With r2SCAN's harmonic phonons, we obtain for tribarium diarsenate (R-3m, no. 166) a zero-point shift of the gap at a fixed lattice, with r2SCAN's phonons of -632 meV and a shift of the gap at 300 K at a fixed lattice, with r2SCAN's phonons of -977 meV.